monoclinic AgAuS3Te (P21/m, No. 11) / r2SCAN meta-GGA / average Bader volume per Ag atom: 21.3 Å3 / average Bader volume per Au atom: 21.7 Å3 / average Bader volume per Te atom: 27.8 Å3 / average Bader volume per S atom: 23.1 Å3
rhombohedral Ga4Pt2RhSr (R-3m, No. 166) / r2SCAN meta-GGA / average Bader volume per Sr atom: 20.2 Å3 / average Bader volume per Rh atom: 15.9 Å3 / average Bader volume per Pt atom: 23.6 Å3 / average Bader volume per Ga atom: 15.8 Å3
orthorhombic CoInS3Zr (Cmcm, No. 63) / r2SCAN meta-GGA / average Bader volume per Co atom: 12.3 Å3 / average Bader volume per In atom: 25.8 Å3 / average Bader volume per Zr atom: 12.5 Å3 / average Bader volume per S atom: 25.1 Å3
AgAu4Bi (F-43m) / r2SCAN meta-GGA / average Bader volume per Ag atom: 19.2 Å3 / average Bader volume per Au atom: 19.6 Å3 / average Bader volume per Bi atom: 23.7 Å3
rhombohedral GeIr3Y2 (R-3m, No. 166) / r2SCAN meta-GGA / average Bader volume per Y atom: 14.1 Å3 / average Bader volume per Ir atom: 21.4 Å3 / average Bader volume per Ge atom: 14.5 Å3
Ho5NiSb2 (Pnma) / r2SCAN+rVV10 / average Bader volume per Ho atom: 19.8 Å3 / average Bader volume per Ni atom: 29.0 Å3 / average Bader volume per Sb atom: 37.9 Å3
hexagonal MnTe2Ti6 (P-62m, No. 189) / r2SCAN meta-GGA / average Bader volume per Ti atom: 13.0 Å3 / average Bader volume per Mn atom: 22.6 Å3 / average Bader volume per Te atom: 29.1 Å3
BiSnBS4 (P21) / r2SCAN+rVV10 / average Bader volume per Bi atom: 24.4 Å3 / average Bader volume per Sn atom: 24.5 Å3 / average Bader volume per B atom: 3.9 Å3 / average Bader volume per S atom: 27.5 Å3
orthorhombic GeN2Ra (Cmce, No. 64) / r2SCAN meta-GGA / average Bader volume per Ra atom: 27.5 Å3 / average Bader volume per Ge atom: 9.4 Å3 / average Bader volume per N atom: 16.5 Å3
tetragonal Cs3H5Hg (I4/mcm, No. 140) / r2SCAN meta-GGA / average Bader volume per Cs atom: 40.1 Å3 / average Bader volume per Hg atom: 30.4 Å3 / average Bader volume per H atom: 14.4 Å3
tetragonal CoSnZr4 (P4/mcc, No. 124) / r2SCAN meta-GGA / average Bader volume per Zr atom: 19.2 Å3 / average Bader volume per Co atom: 20.8 Å3 / average Bader volume per Sn atom: 27.7 Å3
CuV2O6 (C2/c) / r2SCAN+U / average Bader volume per Cu atom: 9.3 Å3 / average Bader volume per V atom: 7.4 Å3 / average Bader volume per O atom: 15.5 Å3